DFT results

According to ωB97X, As2 Ga7 Sb5 (space group Cm) has a calculated max. energy gap near EF of 4.017 eV and a calculated E_LUMO − E_HOMO of 4.017 eV.
At the hybrid DFT (HSE06) level, the Ag1 Co2 Cu1 (11-20) surface (space group R3m) (3.9 Å film) shows a calculated band-gap energy of 0.00 eV.
According to DFT (r2SCAN), Zr at the Ca position in Ca2 Cu1 P2 Pd1 (space group P-6m2) (1 in 18) (remark: doubtful) has a substitution energy of 0.14 eV.
According to hybrid DFT (HSE06), the Cu1 O2 Rb1 (100) surface (space group Cmcm) (7.3 Å film) has a calculated band-gap energy of 2.35 eV.